When an ordered monolayer of the carboxylic acid C19H38O2 (R-COOH → RCOO* + H*, R = octadecyl, H* on a surface anion) on bare (001) surface of the monoclinic polymorph of HfO₂ (3.79 molecules/nm², 1 per cell) is calculated with rev-vdW-DF2 (remark: this kind of calculation missed its lab check; such changes were mostly too negative; includes a rearrangement of the surface), the Φ_coated − Φ_uncoated (step in E_vac at zero band bending) is -1.79 eV.
When an ordered monolayer of the phosphonic acid C2H7O3P (R-PO(OH)2 → RPO3H* + ½ H2, R = ethyl) on pristine (100) facet of Cu (4.51 molecules/nm², 2 per cell) is calculated with optB88-vdW on rev-vdW-DF2 geometries (remark: this kind of calculation missed its lab check; such changes were mostly too negative; noisy by about 0.05 eV), the work function shift relative to the uncoated surface is -1.33 eV.
When an ordered monolayer of the sulfonic acid C12H26O3S (R-SO3H → RSO3* + ½ H2, R = dodecyl) on pristine (110) facet of W (4.04 molecules/nm², 2 per cell) is calculated with BEEF-vdW on rev-vdW-DF2 geometries (remark: this kind of calculation missed its lab check; such changes were mostly too negative), the work function shift relative to the uncoated surface is -3.15 eV.
When an ordered monolayer of the silanetriol C4H12O3Si (O-H* + R-Si(OH)3 → O-Si(OH)2R* + H2O, R = butyl) on OH-terminated α-Al₂O₃(0001) with a bridging OH density of 15.3 nm⁻² (5.11 molecules/nm², 1 per cell) is calculated with rev-vdW-DF2 (remark: this kind of calculation missed its lab check; such changes were mostly too negative; the silanes aren't cross-linked), the Φ_coated − Φ_uncoated (step in E_vac at zero band bending) is 0.94 eV.
We ran rev-vdW-DF2 on an ordered monolayer of the carboxylic acid C13H23F3O2 (R-COOH → RCOO* + ½ H2, R = 12,12,12-trifluorododecyl) on pristine (0001) facet of Ru (3.97 molecules/nm², 1 per cell) (remark: this kind of calculation missed its lab check; such changes were mostly too negative) and found that its work function shift relative to the uncoated surface is -0.61 eV.
When an ordered monolayer of the phosphonic acid C12H27O3P (R-PO(OH)2 → RPO3H* + ½ H2, R = dodecyl) on pristine (110) facet of Mo (4.09 molecules/nm², 2 per cell) is calculated with r²SCAN+rVV10 on rev-vdW-DF2 geometries (remark: this kind of calculation missed its lab check; such changes were mostly too negative), the work function shift relative to the uncoated surface is -2.61 eV.
We ran rev-vdW-DF2 on an ordered monolayer of the amine C18H39N (R-NH2 → RNH2*, R = octadecyl) on pristine (0001) facet of Co (4.76 molecules/nm², 1 per cell) (remark: this kind of calculation missed its lab check; such changes were mostly too negative) and found that its work function shift relative to the uncoated surface is -2.97 eV.
When an ordered monolayer of the phosphonic acid C11H25O3P (R-PO(OH)2 → RPO3H* + H*, R = undecyl, H* on a surface anion) on bare anatase TiO2(101) (2.58 molecules per nm², 1 per cell) is calculated with optB88-vdW on rev-vdW-DF2 geometries (remark: this kind of calculation missed its lab check; such changes were mostly too negative), the Φ_coated − Φ_uncoated (step in E_vac at zero band bending) is -1.30 eV.
We ran optB88-vdW on rev-vdW-DF2 geometries on an ordered monolayer of the thiol C8H18S (R-SH → RS* + ½ H2, R = octyl) on pristine (111) facet of Ag (5.56 molecules/nm², 2 per cell) (remark: this kind of calculation missed its lab check; without the metal adatoms that real thiolates bind; such changes were mostly too negative; noisy by about 0.05 eV) and found that its work function shift relative to the uncoated surface is -0.90 eV.